Calculated properties

At the LAK on r2SCAN geometries level, an O atom (bonded to 3 In at 2.09 to 2.19 Å) (the lower in coupling of 2 such) in amorphous indium zinc oxide with an atomic In:Zn ratio of 5:1 (pristine structure from quench run 7) (remark: such values missed their lab check; a learned potential made the glass) shows a quadrupole coupling C_Q of ¹⁷O of -2.51 MHz. According to r2SCAN meta-GGA, an O atom (bonded to 1 In, 1 Ga and 2 Zn; 2.95 Å from the defect) at an O vacancy (charge +2; the missing O was bonded to 1 In, 1 Ga and 1 Zn; nearest metals Ga at 2.4 Å, In at 2.5 Å, Zn at 2.6 Å, Ga at 2.8 Å and Zn at 3.3 Å) in a-InGaZnO4 at a low density of 5.24 g/cm³ (remark: such values missed their lab check; a learned potential made the glass) has a quadrupole coupling C_Q of ¹⁷O of 3.11 MHz and a field-gradient asymmetry η of 0.26. At the r2SCAN meta-GGA level, an O atom (bonded to 2 Ga and 1 Zn; 2.86 Å from the defect) at interstitial H (charge -1; as H on metal; nearest metals Zn at 1.7 Å, In at 1.8 Å, In at 2.6 Å, In at 3.3 Å and Ga at 3.7 Å) in amorphous indium gallium zinc oxide with an atomic ratio of In:Ga:Zn = 3:2:1 (remark: such values missed their lab check; a learned potential made the glass; usually not the lowest form at this charge) shows a quadrupole coupling C_Q of ¹⁷O of 4.96 MHz and a field-gradient asymmetry η of 0.60. At the HSE06 on r2SCAN geometries level, an O atom (bonded to 1 In and 2 Ga; 2.82 Å from the defect) at interstitial H (charge -1; as H on metal; nearest metals Ga at 1.6 Å, Ga at 2.3 Å, Ga at 2.4 Å, Ga at 2.9 Å and In at 3.2 Å) in amorphous In-Ga oxide (In:Ga = 1:5) (remark: such values missed their lab check; a learned potential made the glass; usually not the lowest form at this charge) shows a quadrupole coupling C_Q of ¹⁷O of 6.20 MHz. At the LAK on r2SCAN geometries level, an O atom (bonded to 2 Ga and 1 Zn; 3.75 Å from the defect) at an O vacancy holding one H (charge -1; as H on metal; the missing O was bonded to 2 Ga and 1 Zn; nearest metals Ga at 1.4 Å, Ga at 2.0 Å, Zn at 2.0 Å, Ga at 3.3 Å and Ga at 3.5 Å) in amorphous Ga-Zn oxide (Ga:Zn = 1:1) (remark: such values missed their lab check; a learned potential made the glass; metals trap two of the electrons; includes a lasting rearrangement of the glass) shows a quadrupole coupling C_Q of ¹⁷O of 5.04 MHz. According to r2SCAN with semicore states, an O atom (bonded to 3 Ga at 1.88 to 2.01 Å) in amorphous gallium zinc oxide with an atomic Ga:Zn ratio of 5:1 (pristine structure from quench run 4) (remark: such values missed their lab check; a learned potential made the glass) has a quadrupole coupling C_Q of ¹⁷O of 5.90 MHz. According to r2SCAN with semicore states, an O atom (bonded to 2 Ga and 1 Zn at 1.83 to 1.98 Å) in amorphous indium gallium zinc oxide with an atomic ratio of In:Ga:Zn = 1:4:1 (pristine structure from quench run 8) (remark: such values missed their lab check; a learned potential made the glass) has a quadrupole coupling C_Q of ¹⁷O of 5.36 MHz. According to LAK on r2SCAN geometries, an O atom (bonded to 3 In and 1 Zn; 3.17 Å from the defect) at an O vacancy holding two H (charge +2; as one H on metal and a hydroxyl; the missing O was bonded to 1 In and 2 Zn; nearest metals Zn at 1.7 Å, In at 2.1 Å, Zn at 2.5 Å, In at 3.4 Å and In at 3.5 Å) in amorphous indium zinc oxide with an atomic In:Zn ratio of 2:1 (remark: such values missed their lab check; a learned potential made the glass) has a quadrupole coupling C_Q of ¹⁷O of 2.59 MHz. At the r2SCAN with semicore states level, an O atom (bonded to 3 Ga at 1.84 to 1.90 Å) (the higher in coupling of 2 such) in amorphous Ga2O3 (defect-free, quenched sample 6) (remark: such values missed their lab check; a learned potential made the glass) shows a quadrupole coupling C_Q of ¹⁷O of 5.25 MHz. At the r2SCAN meta-GGA level, an O atom (bonded to 2 In and 1 Ga; 2.66 Å from the defect) at interstitial H (charge -1; as a hydroxyl; nearest metals Zn at 2.4 Å, Ga at 2.6 Å, In at 2.7 Å, In at 2.8 Å and Ga at 3.0 Å) in amorphous indium gallium zinc oxide with an atomic ratio of In:Ga:Zn = 2:3:1 (remark: such values missed their lab check; a learned potential made the glass; it may ionize in a larger cell; metals trap two of the electrons, and in HSE06 such forms are almost never as stable as charge +1) shows a quadrupole coupling C_Q of ¹⁷O of 5.20 MHz and a field-gradient asymmetry η of 0.55. According to r2SCAN with semicore states, an O atom (bonded to 2 Ga at 1.80 to 1.99 Å) in amorphous indium gallium oxide with an atomic In:Ga ratio of 1:2 (pristine structure from quench run 5) (remark: such values missed their lab check; a learned potential made the glass) has a quadrupole coupling C_Q of ¹⁷O of 5.69 MHz. According to HSE06 on r2SCAN geometries, an O atom (bonded to 3 In; 1.93 Å from the defect) at an O vacancy holding two H (charge +2; as one H on metal and a hydroxyl; the missing O was bonded to 3 In and 1 Ga; nearest metals Ga at 1.8 Å, In at 2.2 Å, In at 2.5 Å, In at 2.8 Å and In at 3.6 Å) in amorphous In-Ga-Zn oxide (In:Ga:Zn = 10:1:1) (remark: such values missed their lab check; a learned potential made the glass; includes a lasting rearrangement of the glass; the sign means little, as η is near 1) has a quadrupole coupling C_Q of ¹⁷O of -4.70 MHz. At the r2SCAN meta-GGA level, an O atom (bonded to 3 In and 1 Ga; 2.58 Å from the defect) at an O vacancy with one H 3.2 Å away (charge -1; as H on metal; the missing O was bonded to 4 In; the metals nearest to the vacant site are In at 1.8 Å, In at 1.8 Å, In at 2.4 Å, In at 3.8 Å and In at 3.8 Å) in amorphous indium gallium oxide with an atomic In:Ga ratio of 3:1 (remark: such values missed their lab check; a learned potential made the glass; metals trap two of the electrons, and in HSE06 such forms are almost never as stable as charge +1) shows a quadrupole coupling C_Q of ¹⁷O of -3.57 MHz and a field-gradient asymmetry η of 0.47. According to HSE06 on r2SCAN geometries, an O atom (bonded to 2 In and 1 Zn; 3.96 Å from the defect) at an O vacancy holding one H (charge -1; as H on metal; the missing O was bonded to 2 In and 2 Zn; nearest metals Zn at 1.8 Å, Zn at 1.9 Å, In at 2.4 Å, In at 3.1 Å and Zn at 3.5 Å) in amorphous indium gallium zinc oxide with an atomic ratio of In:Ga:Zn = 2:1:3 (remark: such values missed their lab check; a learned potential made the glass; the structure isn't a minimum in HSE06; it may ionize in a larger cell; metals trap two of the electrons, and in HSE06 such forms are almost never as stable as charge +1) has a quadrupole coupling C_Q of ¹⁷O of 4.48 MHz. At the LAK on r2SCAN geometries level, an O atom (bonded to 2 In and 2 Zn; 2.86 Å from the defect) at an O vacancy (charge +2; the missing O was bonded to 4 Zn; nearest metals Zn at 2.2 Å, Zn at 2.2 Å, Zn at 2.3 Å, Zn at 2.6 Å and In at 2.9 Å) in amorphous indium zinc oxide with an atomic In:Zn ratio of 1:5 (remark: such values missed their lab check; a learned potential made the glass) shows a quadrupole coupling C_Q of ¹⁷O of 3.72 MHz. According to LAK on r2SCAN geometries, an O atom (bonded to 2 In and 1 Zn; 3.14 Å from the defect) at an O vacancy holding two H (charge 0; as two H on metals; the missing O was bonded to 3 In and 1 Zn; nearest metals In at 2.2 Å, Zn at 2.2 Å, In at 2.3 Å, In at 2.5 Å and Ga at 3.2 Å) in amorphous indium gallium zinc oxide with an atomic ratio of In:Ga:Zn = 4:1:1 (remark: such values missed their lab check; a learned potential made the glass) has a quadrupole coupling C_Q of ¹⁷O of 4.98 MHz. According to HSE06 on r2SCAN geometries, an O atom (bonded to 1 In and 2 Ga; 3.51 Å from the defect) at an O vacancy with one H 3.3 Å away (charge -1; as H on metal; the missing O was bonded to 1 In and 2 Ga; the metals nearest to the vacant site are In at 1.5 Å, Ga at 1.7 Å, Ga at 2.7 Å, Ga at 3.5 Å and In at 3.7 Å) in amorphous In-Ga oxide (In:Ga = 1:1) (remark: such values missed their lab check; a learned potential made the glass; metals trap two of the electrons, and in HSE06 such forms are almost never as stable as charge +1) has a quadrupole coupling C_Q of ¹⁷O of 4.82 MHz. At the LAK on r2SCAN geometries level, an O atom (bonded to 1 In and 3 Zn; 3.34 Å from the defect) at an O vacancy holding one H (charge +1; as H on metal; the missing O was bonded to 4 Zn; nearest metals Zn at 1.9 Å, Zn at 2.0 Å, Zn at 2.0 Å, Zn at 3.0 Å and Zn at 3.5 Å) in amorphous indium zinc oxide with an atomic In:Zn ratio of 1:3 (remark: such values missed their lab check; a learned potential made the glass) shows a quadrupole coupling C_Q of ¹⁷O of -1.88 MHz. At the r2SCAN meta-GGA level, an O atom (bonded to 1 Ga and 3 Zn; 3.18 Å from the defect) at an O vacancy (charge 0; the missing O was bonded to 2 In and 2 Zn; nearest metals Zn at 1.6 Å, Zn at 1.7 Å, In at 2.0 Å, In at 2.3 Å and Ga at 3.3 Å) in amorphous indium gallium zinc oxide with an atomic ratio of In:Ga:Zn = 5:1:3 (remark: such values missed their lab check; a learned potential made the glass; the structure isn't a minimum in HSE06) shows a quadrupole coupling C_Q of ¹⁷O of 2.93 MHz and a field-gradient asymmetry η of 0.30. According to r2SCAN meta-GGA, an O atom (bonded to 4 In; 4.00 Å from the defect) at an O vacancy with one H 2.4 Å away (charge -1; as H on metal; the missing O was bonded to 2 In and 2 Zn; the metals nearest to the vacant site are In at 1.8 Å, Zn at 2.2 Å, In at 2.4 Å, Zn at 2.4 Å and Zn at 3.5 Å) in amorphous In-Zn oxide (In:Zn = 1:2) (remark: such values missed their lab check; a learned potential made the glass; it may ionize in a larger cell; metals trap two of the electrons, and in HSE06 such forms are almost never as stable as charge +1) has a quadrupole coupling C_Q of ¹⁷O of 2.35 MHz and a field-gradient asymmetry η of 0.54. At the r2SCAN meta-GGA level, an O atom (bonded to 2 In and 1 Zn; 3.11 Å from the defect) at an O vacancy holding one H (charge -1; as H on metal; the missing O was bonded to 2 In and 1 Ga; nearest metals In at 2.0 Å, Ga at 2.2 Å, In at 2.3 Å, In at 3.4 Å and Ga at 3.6 Å) in amorphous indium gallium zinc oxide with an atomic ratio of In:Ga:Zn = 3:1:1 (remark: such values missed their lab check; a learned potential made the glass; metals trap two of the electrons, and in HSE06 such forms are almost never as stable as charge +1) shows a quadrupole coupling C_Q of ¹⁷O of 4.36 MHz and a field-gradient asymmetry η of 0.69. According to r2SCAN with semicore states, an O atom (bonded to 4 In at 2.11 to 2.37 Å) in amorphous indium gallium oxide with an atomic In:Ga ratio of 2:1 (pristine structure from quench run 8) (remark: such values missed their lab check; a learned potential made the glass) has a quadrupole coupling C_Q of ¹⁷O of 1.91 MHz. According to LAK on r2SCAN geometries, an O atom (bonded to 1 Ga and 3 Zn; 3.38 Å from the defect) at interstitial H (charge -1; as a hydroxyl; nearest metals Ga at 2.3 Å, Zn at 2.4 Å, Ga at 2.6 Å, Ga at 2.7 Å and Zn at 2.8 Å) in amorphous Ga-Zn oxide (Ga:Zn = 1:2) (remark: such values missed their lab check; a learned potential made the glass; it may ionize in a larger cell; metals trap two of the electrons, and in HSE06 such forms are almost never as stable as charge +1) has a quadrupole coupling C_Q of ¹⁷O of -2.65 MHz. According to r2SCAN meta-GGA, an O atom (bonded to 4 In and 1 Zn; to 3 In and 1 Zn without the defect; 2.56 Å from the defect) at an O vacancy holding one H (charge +1; as H on metal; the missing O was bonded to 2 In and 2 Zn; nearest metals In at 1.8 Å, In at 2.1 Å, Zn at 2.4 Å, Zn at 2.7 Å and Zn at 2.9 Å) in amorphous indium gallium zinc oxide with an atomic ratio of In:Ga:Zn = 5:1:6 (remark: such values missed their lab check; a learned potential made the glass; includes a lasting rearrangement of the glass) has a quadrupole coupling C_Q of ¹⁷O of 1.36 MHz and a field-gradient asymmetry η of 0.77. At the HSE06 on r2SCAN geometries level, an O atom (bonded to 2 In and 2 Zn; 2.86 Å from the defect) at interstitial H (charge -1; as H on metal; nearest metals In at 1.8 Å, Zn at 2.6 Å, In at 3.1 Å, Zn at 3.1 Å and Zn at 3.1 Å) in amorphous In-Zn oxide (In:Zn = 1:1) (remark: such values missed their lab check; a learned potential made the glass; usually not the lowest form at this charge) shows a quadrupole coupling C_Q of ¹⁷O of -2.92 MHz. According to LAK on r2SCAN geometries, an O atom (bonded to 1 In, 2 Ga and 1 Zn; 2.84 Å from the defect) at interstitial H (charge -1; as H on metal; nearest metals Ga at 1.7 Å, In at 1.8 Å, Zn at 3.0 Å, In at 3.0 Å and Zn at 3.1 Å) in amorphous In-Ga-Zn oxide (In:Ga:Zn = 2:1:2) (remark: such values missed their lab check; a learned potential made the glass; usually not the lowest form at this charge; includes a lasting rearrangement of the glass) has a quadrupole coupling C_Q of ¹⁷O of 1.84 MHz. At the LAK on r2SCAN geometries level, an O atom (bonded to 2 Ga and 2 Zn at 1.86 to 2.30 Å) in amorphous Ga-Zn oxide (Ga:Zn = 1:5) (defect-free, quenched sample 7) (remark: such values missed their lab check; a learned potential made the glass) shows a quadrupole coupling C_Q of ¹⁷O of -3.31 MHz.